DFT results

BaB₂HfO₆ (space group R3̄, No. 148) was studied in r2SCANh, where its computed minimum direct energy gap equals 6.337 eV. KNa2Sb (space group R3m) was studied in SCAN, where its computed minimum direct energy gap equals 0.568 eV. Measurements on KNa2Sb (cubic, Fm-3m) find a band gap of 1.0 eV (p-type photocathode).